Computed values

formula	space group	system	method	remark	result
Si–Si bond-breaking reaction in H2O solution between HF and an edge SiF₂-Si unit of the H-saturated Si10 cage representing a silicon (100) facet	-	3 additional explicit H₂O, etchant at 1 mol L⁻¹, associative reaction path	r2SCAN-D4/SMD//B3LYP-D4	this method missed its lab check; the change with temperature is unreliable; B3LYP-D4 and ωB97M-V disagree, so the saddle may be misplaced	base-10 logarithm of the per-bond Eyring rate in s⁻¹ at 80 °C and an etchant concentration of 1 mol L⁻¹ 3.5
the reaction SiH3F* → SiH3* + F* on Mo/Si-terminated tetragonal MoSi2(110)	-	-	harmonic transition-state theory on optB88-vdW//rev-vdW-DF2	the same calculation in rev-vdW-DF2 missed its lab check on barriers; it probably has a faster way to split	log10(k_f/s⁻¹) at 200 °C 6.2; log10(k_f/s⁻¹) at 300 °C 7.4; log10(k_f/s⁻¹) at 400 °C 8.2; common logarithm of the rate constant of the back reaction in s⁻¹ per site, at 300 °C and unit coverages 10.0; base-10 logarithm of the reactive sticking coefficient at 300 °C 0.0
amorphous Si₃N₄ surface terminated with 4.3 NH₂ and 4.3 NH per nm²	-	etch step (*N)2(*NH)SiF + HF(g) + H2O(g) → (*N)(*NH)SiF2 + *NH + H2O(g) (HF breaking the Si-N back bond (to *N), with H2O as the proton's relay), cleavage of the 1.78 Å bond of the Si initially coordinated by F at 1.61 Å and N at 1.70, 1.78 and 1.82 Å, cell area 1.16 nm²	r2SCAN+rVV10	one patch of a glass that a learned potential made; one site of one small amorphous model; the surface is metastable, as it has a lower form	ΔZPE‡ (relative to the adsorbed state) -0.05 eV; ZPE correction to the transition-state energy relative to the separated reactants 0.14 eV; vibrational zero-point term in the energy of co-adsorption of both unreacted molecules 0.19 eV
InGaZnO₄ in the amorphous state	-	O atom (neighbours Zn at 1.86 Å (which has 3 O), Ga at 1.87 Å (4 O), Ga at 1.91 Å (4 O); 2.46 Å from the defect) at an O vacancy (charge 0; the missing O was bonded to 2 Ga and 2 Zn; nearest metals Ga at 1.4 Å, Zn at 1.6 Å, Zn at 2.3 Å, Ga at 2.4 Å and Zn at 3.5 Å)	r2SCAN with a full core hole	such values missed their lab check; a learned potential made the glass	oxygen K-edge absorption threshold shift ΔE relative to the same atom in the absence of the defect 0.03 eV; E_centroid(with defect) − E_centroid(without defect) for the same atom's O K-edge absorption 0.02 eV
oxidative addition reaction RhCl(PF₃)₂ + CH₃CH₂I → Rh(C₂H₅)ClI(PF₃)₂ in the gas phase	-	-	ωB97X-D3(BJ)	-	298 K reaction entropy at 1 bar -188.4 J/(mol K); change in zero-point energy on reaction 4.3 kJ/mol
N2 adsorbed on bare θ-TaN(0001), ending in Ta	-	coverage 1.12 per nm², intact	r2SCAN+rVV10	this method missed its lab check; the surface is metastable, as it has a lower form	E_ad (negative values indicate attraction to the surface) -3.13 eV
one He atom on free-standing monolayer 1H-WSe2 with two Se vacancies, one in each face and as close as they can be	-	-	RPBE-D3(0) on r2SCAN+rVV10 geometries	r2SCAN+rVV10 missed its lab check on the few such cases measured	E_ad at the equilibrium physisorption distance (negative means bound) -0.045 eV
the gas-phase dissociative ionization e⁻ + Si(OMe)3(OtBu) → Si(OMe)3 + OtBu⁺ (rearranged) + 2 e⁻	-	-	r2SCAN-D4//ωB97X-D3(BJ)	not checked against measurements	E_th (thermochemical, 0 K) 11.00 eV
Si	-	vacancy–Li complex (V_Si–Liᵢ), total magnetization (μB): 2 for q = -1, 1 for q = -2	r2SCAN	the spin is unsure; one charge would lose its carrier to a band	configuration coordinate displacement ΔQ for the -1/-2 transition 1.53 amu^½ Å; largest single-atom relaxation between charge states -1 and -2 0.18 Å
amorphous multicomponent oxide with In, Ga and Zn cations in a mole ratio of 1:3:6	-	Zn atom (with a share of the trapped electrons; neighbours O at 1.92, 2.17 and 2.19 Å; nearest metal Ga at 2.45 Å; 1.56 Å from the defect) at an O vacancy (charge 0; the missing O was bonded to 1 Ga and 2 Zn; nearest metals Zn at 1.6 Å, Ga at 1.6 Å, Zn at 2.2 Å, Zn at 2.6 Å and Ga at 3.3 Å)	HSE06 on r2SCAN geometries	such values missed their lab check; a learned potential made the glass	⁶⁷Zn quadrupole coupling constant (C_Q) -29.0 MHz; η_Q 0.81
W(NtBu)2(NMe2)2 adsorbed on 4H-SiC(0001), with one OH on each top Si atom	-	coverage 0.56 per nm², intact	r2SCAN+rVV10	an idealized termination	adsorbate charge state from Bader charge analysis (net charge, electron gain negative) 0.03 e; change in vacuum level on adsorption -0.09 eV
amorphous TiO2 with 4.1 OH per nm²	-	reaction O-H* + Ru(EtCp)2 → O-Ru(EtCp)* + EtCpH (Ru(EtCp)2 = bis(ethylcyclopentadienyl)ruthenium) at a full inhibitor layer of acetylacetone (enol) (bound by Hacac + OH* → C5H7O2* + H2O; 2.0 per nm²), 1.46 nm² cell	HSE06-D3(BJ)//r2SCAN+rVV10	not checked against measurements; one patch of a glass that a learned potential made	reaction energy before product desorption, relative to the separated reactants 0.97 eV; net reaction energy with reactants and products at infinite separation 0.75 eV
Mn5Si3-type Zr₅Si₃	-	geometry optimized at the r²SCAN level	r2SCAN	-	specific Sharvin conductance, (0001) plane 0.339 ×10¹⁵ S/m²; specific Sharvin conductance, (10-10) plane 0.235 ×10¹⁵ S/m²; specific Sharvin conductance, (11-20) plane 0.236 ×10¹⁵ S/m²; specific Sharvin conductance, (10-11) plane 0.320 ×10¹⁵ S/m²
breaking of the In-P bond in a cluster model of InP, InCl₂(H₂O)-PH₂, on reaction with HBr in the aqueous phase	-	1 M pre-complexed etchant, +3 explicit H2O, new metal-ligand bond forms first	PBE0-D3(BJ)/SMD//B3LYP-D4	this method missed its lab check; includes the metal's uptake of water; the metal may hold too few waters	Gibbs free energy of the product complex relative to the separated reactants at 25 °C -9.2 kJ/mol
HfI4 adsorbed on amorphous Si2N2O with 1.7 NH2, 3.4 OH and 3.4 NH per nm²	-	coverage 0.85 per nm², intact	rev-vdW-DF2//r2SCAN+rVV10	not checked against measurements; one small patch, and a learned potential made the glass; the surface is metastable, as it has a lower form; a bond of the surface opens	E_ad (negative values indicate attraction to the surface) -1.40 eV
gas-phase dissociative ionization e⁻ + In(dmae) → In⁺ + dmae + 2 e⁻	-	dmae: 2-dimethylaminoethoxo	B2GP-PLYP-D3(BJ)//ωB97X-D3(BJ)	not checked against measurements	E_th (thermochemical, 0 K) 9.75 eV
neutral Be atom interacting with a neutral In atom in vacuum	-	lowest electronic state found, head-on collision, vs. center-of-mass energy	scalar-relativistic LDA	not checked against measurements	distance of closest approach at 1000 eV 0.3653 Å; distance of closest approach at 3000 eV 0.2277 Å
gas-phase dissociation IrCp(CO)(N2)⁺ → IrCp(N2)⁺ + CO	-	-	ωB97M-V//ωB97X-D3(BJ)	not checked against measurements; far from the other functionals	energy of dissociation at 0 K 2.28 eV
the gas-phase ligand exchange AlH(CH3)2 + Zn(C2H5)2 → AlH(C2H5)(CH3) + Zn(C2H5)(CH3)	-	-	ωB97M-V//ωB97X-D3(BJ)	not checked against measurements; the saddle lies below the separated products; part of the path wasn't followed, so the barrier may be higher	ΔH‡(298 K) from separated reactants on the singlet surface -41.8 kJ/mol
c-In₂O₃	-	native O interstitial (Oᵢ), total magnetization (μB): 1 for q = +1, 0 for q = 0	HSE06	-	E(+/0) - E_VBM 1.03 eV; E_CBM - E(+/0) 1.57 eV
Ta	#229	sheared along [1-11] on (110), cell otherwise free to relax	r2SCAN	-	shear stress based on instantaneous area at a shear strain γ of 1.4% 0.79 GPa; shear stress based on instantaneous area at a shear strain γ of 3.5% 2.05 GPa; shear stress based on instantaneous area at a shear strain γ of 7% 3.96 GPa; shear stress based on instantaneous area at a shear strain γ of 10.5% 5.12 GPa; shear stress based on instantaneous area at a shear strain γ of 11.4% 5.15 GPa
monoclinic P21/c Hf₀.₅Zr₀.₅O₂ co-doped with Gd (12.5%) and Ta (12.5%) on the cation sublattice	-	fully relaxed, single Hf₁₂Zr₁₂Gd₄Ta₄O₆₄ SQS	HSE06	not checked against measurements	one third of the trace of the optical dielectric tensor 4.42
the reaction Al(N(CH3)2)3F* → Al(N(CH3)2)2F* + N(CH3)2* on Al/Rh-terminated RhAl(110)	-	-	RPBE//rev-vdW-DF2	DFT didn't follow the whole path	activation energy (E_a) relative to the adsorbed reactant state 0.42 eV
an adlayer of NO on Co/Si-terminated CoSi(100)	-	1.17 nm² cell	rev-vdW-DF2	not checked against measurements; lies above a mixture of thinner and denser layers in rev-vdW-DF2	ΔE_ads per adsorbate (mean, 11.1 nm^-2, negative = exothermic) -1.64 eV; ΔE_ads per adsorbate (mean, 11.9 nm^-2, negative = exothermic) -1.54 eV
4-layer stack of GaSe in AbbA BccB AbbA BccB stacking	-	stacking notation starts at the bottom, capitals mark anions	r2SCAN+rVV10	not checked against measurements	mean electrostatic potential at the atomic positions in layer 2 referenced to that in layer 1 (bottom layer counted first) -11.4 mV; charge transfer (CT) in electrons from lower layer 1 to upper layer 2 0.58 ×10¹² cm⁻²; mean electrostatic potential at the atomic positions in layer 3 referenced to that in layer 2 (bottom layer counted first) 19.2 mV; charge transfer (CT) in electrons from lower layer 2 to upper layer 3 -0.67 ×10¹² cm⁻²; mean electrostatic potential at the atomic positions in layer 4 referenced to that in layer 3 (bottom layer counted first) -25.3 mV; charge transfer (CT) in electrons from lower layer 3 to upper layer 4 0.71 ×10¹² cm⁻²
V_S in free-standing single-layer SnS, puckered structure	-	-	rev-vdW-DF2	an unsure charge correction; its spin or shape changed in this method; such values missed their lab check	E(2+/+) - E_VBM 0.22 eV; E_CBM - E(2+/+) 1.29 eV; vacuum-referenced (+2/+1) charge transition level -4.58 eV
the reaction Ti(CH3)* → Ti* + CH3* on Si-terminated C49-TiSi2(021) (axes a < c < b)	-	-	harmonic transition-state theory on RPBE//rev-vdW-DF2	-	log10(k_f/s⁻¹) at 200 °C -0.4; log10(k_f/s⁻¹) at 300 °C 1.9; log10(k_f/s⁻¹) at 400 °C 3.5; common logarithm of the rate constant of the back reaction in s⁻¹ per site, at 300 °C and unit coverages 0.2
AlN	-	As substituting for N (AsN), +1 charge state, S = 1/2, near-C3v symmetry	DD-PBE0 on HSE06 geometries	-	total spin-up minus spin-down population of the Al atoms 0.15 electrons; total spin-up minus spin-down population of the As atoms 0.50 electrons; total spin-up minus spin-down population of the N atoms 0.36 electrons
the reaction COOH* → COH* + O* on Ni(111)	-	-	harmonic transition-state theory on optB88-vdW//rev-vdW-DF2	the same calculation in rev-vdW-DF2 missed its lab check on barriers	log10(k_f/s⁻¹) at 200 °C 0.7; log10(k_f/s⁻¹) at 300 °C 2.8; log10(k_f/s⁻¹) at 400 °C 4.3; common logarithm of the rate constant of the back reaction in s⁻¹ per site, at 300 °C and unit coverages 0.5
single Pb atom inserted into an amorphous SiCN:H network with 39 at.% H	-	q = 0, mean over supercells	HSE06 on r2SCAN geometries	not checked against measurements; the glass is a bond-switching model; a lower path may be missing; charge or spin leaves the guest in some cells; an electronic state is unsure	E_m for migration 10 Å away from the lowest-energy site 3.06 eV
neutral Co atom interacting with a neutral Cd atom in vacuum	-	lowest electronic state found, head-on collision, vs. center-of-mass energy	scalar-relativistic Hartree-Fock	not checked against measurements	distance of closest approach at 3000 eV 0.438 Å
As substituting for Te in free-standing monolayer 2H-MoTe₂	-	-	HSE06	-	equilibrium charge state at midgap -1 e; maximum stable defect charge q_max 0.00 e; minimum stable charge state -1 e